First-principles data

H interstitial close to the Ge(001)/Al<sub>2</sub>O<sub>3</sub> interface (1.8 Å into the amorphous Al2O3 from interface 1, the upper (001) face of Ge against Al2O3, bonded to 1 O at charge +1, bonded to 1 O at charge -1) was studied in r2SCAN (remark: one site in one model; one charge is only metastable; the H stays a proton, with its electrons on the stack's own atoms; the same calculation in HSE06 missed its lab check), where its transition level above valence band of Ge (+1/-1) equals 0.34 eV.
Within TASK, an O vacancy with added H and OH near the interface of GeO2 on Ge(001) (0.4 Å into the a-GeO<sub>2</sub> from interface 1) (remark: one site in one model; one charge is only metastable; a lower structure may be missing; the same calculation in HSE06 missed its lab check) is found to have a transition level above valence band of Ge (+2/+1) of 0.90 eV, a transition level above valence band of Ge (+2/0) of -0.39 eV and a transition level above valence band of Ge (+1/0) of -1.67 eV.
Within HSE06, H interstitial close to the Ge(001)/HfO<sub>2</sub> interface (0.4 Å into the Ge from interface 2, the lower (001) face of Ge against HfO2, bonded to 1 O at charge +1, bonded to 1 O at charge -1) (remark: one site in one model; one charge is only metastable; its rebonding leaves an atom further out short of a bond; its depth differs with its charge; this method missed its lab check) is found to have a transition level above valence band of Ge (+1/0) of 2.82 eV, a transition level below conduction band of Ge (+1/0) of -2.16 eV, a transition level above valence band of amorphous HfO2 (+1/0) of 4.61 eV and a transition level below conduction band of amorphous HfO2 (+1/0) of 0.94 eV.
Within HSE06, H interstitial close to the Ge(001)/SiO<sub>2</sub> interface (1.0 Å from interface 2 in a-SiO<sub>2</sub>, bonded to 1 O for q = +1 and to 1 Ge for q = -1) (remark: one site in one model; its rebonding leaves an atom further out short of a bond; its depth differs with its charge; this method missed its lab check) is found to have a transition level above valence band of Ge (+1/-1) of 0.58 eV, a transition level below conduction band of Ge (+1/-1) of 0.08 eV, a transition level above valence band of amorphous SiO2 (+1/-1) of 4.32 eV and a transition level below conduction band of amorphous SiO2 (+1/-1) of 3.16 eV.